When the Cl_Mo + O_i defect complex in Mo (space group Im-3m, #229) (108-site supercell) is calculated with r²SCAN (remark: not checked against measurements; the interaction reaches far, so further shells and periodic images may matter; only an order of magnitude, with no vibrational entropy), the common logarithm of the equilibrium pair formation constant at 100 °C (pairs over the product of unbound solutes, each normalised per host atom, at infinite dilution) is 27.2 and the common logarithm of the equilibrium pair formation constant at 400 °C (pairs over the product of unbound solutes, each normalised per host atom, at infinite dilution) is 14.8. We ran r²SCAN on the Al-F complex (substitutional Al and off-center substitutional F on two Ru sites) in Ru (space group P63/mmc, #194) (96-site supercell) (remark: not checked against measurements; may include binding to the vacancy beside F; the interaction reaches far, so further shells and periodic images may matter; only an order of magnitude, with no vibrational entropy) and found that its common logarithm of the equilibrium pair formation constant at 100 °C (pairs over the product of unbound solutes, each normalised per host atom, at infinite dilution) is 10.8 and its common logarithm of the equilibrium pair formation constant at 400 °C (pairs over the product of unbound solutes, each normalised per host atom, at infinite dilution) is 6.3. We ran r²SCAN on the Si–O complex, with Si substituting for Al and O sitting off-center in the Ni vacancy, in Ni-Al compound NiAl (space group Pm-3m, #221) (CsCl type structure, 108-site supercell) (remark: not checked against measurements; may include binding to the vacancy beside O; only an order of magnitude, with no vibrational entropy) and found that its common logarithm of the equilibrium pair formation constant at 100 °C (pairs over the product of unbound solutes, each normalised per host atom, at infinite dilution) is 2.0 and its common logarithm of the equilibrium pair formation constant at 400 °C (pairs over the product of unbound solutes, each normalised per host atom, at infinite dilution) is 1.8.